First-principles data

Within optB88-vdW, P_i (q = 0) in ordered GaP0.75As0.25 (P-4m2, No. 115) (32-atom simulation cell, with respect to the elemental phases) (remark: doubtful: it includes the strain energy of another functional's geometry) is found to have a formation energy of 3.8 eV.
V_C (q = 0) in Ti3CN2 (P-3m1, No. 164) (24-atom simulation cell, with respect to the elemental phases) was studied in LAK (remark: doubtful: it includes the strain energy of another functional's geometry), where its formation energy equals 1.4 eV.
V_O (q = 0) (next to 4 Zn) in magnesium zinc oxide (MgZn2O3) (I-4m2, No. 119) (30-atom simulation cell, with respect to the elemental phases) was studied in SevenNet-0 (machine-learned potential), where its formation energy equals 4.6 eV.
Sb_S (q = 0) in Sb2SSeI2 (Pmn2_1, No. 31) (24-atom simulation cell, with respect to the elemental phases) was studied in MACE-MPA-0+D3(BJ) (machine-learned potential), where its formation energy equals 1.3 eV.
Within DFT-PBEsol, a neutral Sc vacancy (site 1 of 2) in Sc3InN4 (Cmmm) (32-atom cell, from the pure elements) is found to have a formation energy of 9.3 eV.
Within MACE-MPA-0 (machine-learned potential), Ti_In (q = 0) in Ti2InC MAX phase (32-atom simulation cell, with respect to the elemental phases) is found to have a formation energy of 0.9 eV.
V_Cd (q = 0) (site 4 of 6) in cadmium zinc sulfide (Cd6ZnS7) (P1, No. 1) (28-atom simulation cell, with respect to the elemental phases) was studied in DFT-PBEsol, where its formation energy equals 3.9 eV.
Within revTPSS, O_i (q = 0) in tungsten ruthenium iridium oxide (WRuIr2O8) (Cmmm, No. 65) (24-atom simulation cell, with respect to the elemental phases) (remark: doubtful: it includes the strain energy of another functional's geometry) is found to have a formation energy of 2.7 eV.
V_Ni (q = 0) in palladium nickel silicide (PdNiSi2) (Pmn2_1, No. 31) (32-atom simulation cell, with respect to the elemental phases) was studied in PET-OMat-S (machine-learned potential), where its formation energy equals 1.8 eV.
Within DFT-PBEsol, a neutral Co-on-Ni antisite (next to 4 Mn and 8 Ni) in MnFeCoNi5 (P4/mmm) (32-atom cell, from the pure elements) is found to have a formation energy of 0.3 eV.
V_Sc (q = 0) (6-fold site) in scandium gallium oxide (ScGaO3) (Cm, No. 8) (30-atom simulation cell, with respect to the elemental phases) was studied in DFT-PBE, where its formation energy equals 11.9 eV.
Within DFT-r2SCAN, Li_Si (q = 0) in lithium rhodium silicide (LiRh2Si2) (P4/mbm, No. 127) (30-atom simulation cell, with respect to the elemental phases) is found to have a formation energy of -0.2 eV.
Within rSCAN, a neutral Cu interstitial in SiGe (C2/m) (under -1% of biaxial strain in the (11-20) plane ({110} on the underlying cubic axes), 36-atom cell, Si-rich) (remark: doubtful: it includes the strain energy of another functional's geometry) is found to have a formation energy of 1.8 eV.
Within PBE+D3(BJ), V_Zr (q = 0) (next to 2 S and 4 Se) in Zr2Sn2S3Se5 (P1, No. 1) (24-atom simulation cell, with respect to the elemental phases) is found to have a formation energy of 6.7 eV.
Within DFT-r2SCAN, a neutral P-on-As antisite in In2AlGaP3As (Amm2) (32-atom cell, from the pure elements) is found to have a formation energy of -0.1 eV.
V_W (q = 0) (site 2 of 2) in tungsten mononitride (P6_3/mmc, No. 194) (32-atom cell, N-rich growth conditions) was studied in PET-OMAD-S (machine-learned potential), where its formation energy equals -2.3 eV.